DFT results

compound & case & method & remark & ΔE$_{mix}$ vs. isostructural 2D ScSbSe$_{2}$Te and 2D ScSbSe$_{2}$S [meV/atom] \\
\hline
S$_{3}$Sb$_{4}$Sc$_{4}$Se$_{8}$Te & 2D slab & DFT (LDA) & doubtful: it includes the strain energy of another functional's geometry & -2.427 \\